Crystal & Symmetry & Functional & DOS within ~0.2 eV of E_F [states/eV per atom] \\
\hline
GaRhSr & No. 129 & DFT-PBEsol & 0.317 \\